Relaxed structures from a DFT study of Li on Be's site next to a vacancy of O in BeO (P63mc)

They can include metastable forms, forms that only their symmetry keeps from distorting, and reference structures, such as a clean host or a free molecule. Many lattices were held, and may come from another functional. Learned potentials proposed many of the starting structures, and made any amorphous part.

A supercell with the defect (111 Be, 1 Li and 111 O atoms, charge -1), relaxed in r2SCAN:
223
Lattice="-1.3454 -11.6513 4.3706 -9.4176 -6.9908 -4.3706 9.4176 2.3303 -8.7411" pbc="T T T"
O 0.001 -7.767 -11.458
O -1.343 -5.439 -11.459
O 1.343 -5.438 -11.458
O 2.691 -3.107 -11.46
Be 0 -6.217 -10.917
Be 1.346 -3.883 -10.925
O -1.345 -13.204 -9.275
O 0.002 -10.875 -9.277
O -1.34 -8.542 -9.266
O 1.345 -8.543 -9.27
O -2.691 -6.213 -9.281
O 0.001 -6.219 -9.268
O 2.69 -6.215 -9.277
O 1.346 -3.882 -9.278
O 4.036 -3.884 -9.275
O 5.384 -1.558 -9.275
Be -1.345 -14.757 -8.74
Be 0 -12.425 -8.739
Be -1.344 -10.099 -8.737
Be 1.346 -10.094 -8.734
Be -2.69 -7.767 -8.737
Be 0.007 -7.771 -8.702
Be 2.688 -7.769 -8.734
Be -1.346 -5.438 -8.737
Be 1.347 -5.437 -8.736
Be 4.034 -5.439 -8.739
Be 0.002 -3.105 -8.739
Be 2.691 -3.105 -8.741
Be 5.384 -3.11 -8.741
Be 4.037 -0.776 -8.741
Be 6.729 -0.779 -8.74
Be 8.073 1.553 -8.739
O -1.345 -14.758 -7.09
O -2.693 -12.434 -7.093
O 0.001 -12.429 -7.09
O 2.693 -12.431 -7.091
O -4.037 -10.099 -7.09
O -1.347 -10.113 -7.103
O 1.352 -10.104 -7.092
O 4.04 -10.099 -7.092
O -5.385 -7.766 -7.093
O -2.701 -7.762 -7.103
O 2.7 -7.77 -7.092
O 5.386 -7.768 -7.091
O -4.041 -5.435 -7.092
O -1.355 -5.431 -7.103
O 1.357 -5.428 -7.103
O 4.036 -5.438 -7.089
O 6.725 -5.436 -7.084
O 0.001 -3.105 -7.091
O 2.695 -3.102 -7.093
O 5.381 -3.108 -7.09
O 8.07 -3.104 -7.082
O 4.039 -0.777 -7.091
O 6.728 -0.778 -7.088
O 0.015 -7.776 -7.044
Be -2.692 -15.535 -6.555
Be -4.04 -13.208 -6.557
Be -1.345 -13.203 -6.554
Be 1.346 -13.202 -6.555
Be -5.383 -10.877 -6.557
Be -2.69 -10.878 -6.551
Be 0.002 -10.864 -6.55
Be 2.693 -10.874 -6.552
Be -4.036 -8.542 -6.551
Be 4.037 -8.546 -6.552
Be -5.381 -6.214 -6.555
Be -2.687 -6.216 -6.554
Be 2.682 -6.221 -6.55
Be 5.379 -6.215 -6.554
Be -1.347 -3.884 -6.552
Be 1.349 -3.883 -6.551
Be 4.035 -3.886 -6.554
Be 6.726 -3.883 -6.553
Be 5.381 -1.554 -6.555
Be 2.692 -1.549 -6.557
Be 6.725 0.777 -6.556
Be -1.358 -8.556 -6.526
Be 1.378 -8.563 -6.467
Be 0.003 -6.197 -6.526
Be 8.075 -1.552 -6.546
O -5.381 -15.537 -4.909
O -2.688 -15.534 -4.907
O -6.73 -13.209 -4.907
O -4.041 -13.213 -4.907
O -1.342 -13.203 -4.905
O 1.347 -13.204 -4.907
O -5.39 -10.879 -4.906
O -2.71 -10.905 -4.906
O 0.01 -10.86 -4.909
O 2.708 -10.89 -4.909
O 5.388 -10.877 -4.904
O -1.476 -8.621 -4.949
O 4.057 -8.551 -4.909
O -6.737 -8.543 -4.904
O -4.071 -8.547 -4.905
O 6.731 -8.545 -4.903
O -5.384 -6.212 -4.904
O -2.694 -6.212 -4.909
O 2.682 -6.23 -4.909
O 5.381 -6.216 -4.905
O 0.001 -6.062 -4.949
O -1.36 -3.852 -4.906
O 1.363 -3.852 -4.905
O 4.036 -3.888 -4.905
O 6.725 -3.885 -4.905
O 5.382 -1.556 -4.907
O 2.696 -1.545 -4.906
Be -5.382 -17.088 -4.373
Be -6.728 -14.762 -4.37
Be -4.039 -14.762 -4.372
Be -5.387 -12.433 -4.375
Be -2.696 -12.435 -4.371
Be 0.007 -12.41 -4.372
Be -6.73 -10.099 -4.371
Be -4.039 -10.1 -4.376
Be -1.36 -10.086 -4.38
Be 4.037 -10.099 -4.375
Be 1.381 -10.022 -4.418
Be -8.075 -7.768 -4.368
Be -5.388 -7.768 -4.37
Be -2.686 -7.785 -4.379
Li 0.083 -7.815 -4.43
Be 2.643 -7.836 -4.418
Be 5.38 -7.768 -4.369
Be 4.023 -5.452 -4.372
Be -6.725 -5.436 -4.37
Be -4.028 -5.442 -4.372
Be -1.328 -5.433 -4.379
Be 1.328 -5.431 -4.38
Be 6.724 -5.438 -4.37
Be 0.001 -3.104 -4.376
Be 2.694 -3.1 -4.37
Be 5.381 -3.11 -4.368
Be 4.038 -0.773 -4.372
O -8.073 -17.091 -2.715
O -6.725 -14.756 -2.715
O -4.04 -14.756 -2.723
O -8.069 -12.425 -2.714
O -5.383 -12.427 -2.721
O -2.693 -12.432 -2.719
O 0.002 -12.425 -2.722
O -6.728 -10.097 -2.719
O -4.038 -10.098 -2.72
O -1.349 -10.102 -2.718
O 1.35 -10.093 -2.734
O 4.039 -10.1 -2.723
O -5.386 -7.767 -2.717
O -2.696 -7.768 -2.716
O 2.689 -7.773 -2.734
O 5.383 -7.77 -2.72
O -4.037 -5.438 -2.719
O -1.348 -5.433 -2.716
O 1.346 -5.432 -2.717
O 4.035 -5.44 -2.721
O -2.693 -3.105 -2.717
O 0 -3.105 -2.72
O 2.693 -3.104 -2.718
O 1.345 -0.776 -2.721
O 0 -7.768 -2.583
Be -8.073 -15.534 -2.188
Be -5.381 -15.535 -2.184
Be -9.417 -13.206 -2.186
Be -6.726 -13.204 -2.183
Be -4.037 -13.205 -2.186
Be -1.343 -13.202 -2.187
Be -8.073 -10.874 -2.178
Be -5.381 -10.873 -2.186
Be -2.686 -10.871 -2.189
Be 0.003 -10.861 -2.202
Be 2.685 -10.867 -2.196
Be -6.727 -8.545 -2.183
Be -4.031 -8.542 -2.188
Be -1.328 -8.533 -2.185
Be 1.329 -8.535 -2.193
Be 4.026 -8.543 -2.196
Be -5.379 -6.215 -2.185
Be -2.683 -6.219 -2.191
Be -0.001 -6.235 -2.185
Be 2.68 -6.223 -2.201
Be -4.035 -3.887 -2.185
Be -1.345 -3.89 -2.188
Be 1.345 -3.89 -2.188
Be 0 -1.556 -2.187
Be 2.69 -1.553 -2.185
O -9.417 -17.865 -0.532
O -8.073 -15.534 -0.534
O -5.384 -15.533 -0.534
O -6.726 -13.203 -0.533
O -4.041 -13.198 -0.535
O -1.344 -13.196 -0.536
O -5.383 -10.873 -0.535
O -2.693 -10.875 -0.533
O 0.002 -10.87 -0.537
O 2.693 -10.875 -0.538
O -1.359 -8.552 -0.509
O 1.359 -8.553 -0.512
O -4.04 -8.544 -0.532
O -2.69 -6.215 -0.53
O -0.001 -6.199 -0.508
O -1.346 -3.881 -0.532
O 1.344 -3.881 -0.532
O 0 -1.553 -0.534
Be -6.726 -14.758 0.001
Be -4.039 -14.752 0.001
Be -5.382 -12.425 0.001
Be -2.691 -12.426 -0.002
Be 0.002 -12.421 -0.005
Be -4.036 -10.097 0
Be -1.346 -10.096 0
Be 1.348 -10.095 0
Be -2.691 -7.77 0.003
Be 0.001 -7.768 -0.016
Be -1.343 -5.436 0.005
Be 1.343 -5.437 0.002
Be 0 -3.108 0.001
O -2.69 -12.428 1.651
O -1.344 -10.101 1.656
O 0 -7.767 1.654
Be -4.035 -13.206 2.187
Be -2.689 -10.875 2.187
Be 0.001 -10.875 2.187
Be -1.344 -8.543 2.183
